ordered Ga₀.₅Al₀.₅Te in R3m, (0001)-oriented surface / r2SCAN+rVV10 / surface energy 0.12 J/m2
CoTi₇N₈ in Fm3̄m / r2SCAN / bulk modulus 287 GPa
CaGdLuO₄ in Pnma / PBEsol, at the ground state's structure / estimated depth of Ce³⁺'s 5d level below the conduction band 0.39 eV
Ag₂SeO₄ in Fddd, (001)-oriented surface / r2SCAN / surface energy 0.36 J/m2
monoclinic Mo₉O₂₆ in P2/c, (010)-oriented surface / r2SCAN+U / adsorption energy of H on an anion -0.94 eV
Ba₄Al₆O₁₂(O₂) in R3m / r2SCAN / electronic permittivity by r2SCAN 2.67
Ca₂Lu₂Si₂O₉ in P2₁/c / r2SCAN / volume 13.1 Å³/atom
Zr₅Sb₂ in Ibam / r2SCAN / net magnetic moment 0.00 μB/atom
Ac₃Co₂Ni₄B₆C₃ in I4/mmm / PBEsol / bulk modulus 174 GPa
Hg₂SiO₄ in Fddd / HSE06 / calculated band gap 2.99 eV
K₂La₈O₈Te₅ in I4/mmm / r2SCAN / formation energy -2.99 eV/atom
Cs₆Ag₃Ta₂SbTe₁₂ in Cc / r2SCAN+rVV10 / bulk modulus 12 GPa